{"formula": "Hf₃Ge₂(1 0 0)", "sg": "P4/mbm", "case": "slab thickness = 3.5 Å", "xc": "PBEsol", "work function φ [eV]": 3.98}